Simulation summary

Calculations on cleavage along a (111) plane doped with La at Al sites in aluminium (Fm-3m, #225) (La areal density 3.63 nm⁻², i.e. 1 per 4 in-plane primitive cells, uncharged cell, interlayer spacing 2.30 Å at the cut) with r²SCAN+rVV10 on r²SCAN geometries (remark: not checked against measurements; the guests by themselves already part the crystal) yield a change in the rigid work of separation per La atom (from the pure crystal's) of -0.46 eV, a peak traction (in rigid separation, estimated at r2SCAN's peak opening) of 8.28 GPa and a relative change in the peak traction (from the pure crystal's, estimated at r2SCAN's peak opening) of -40.9 %.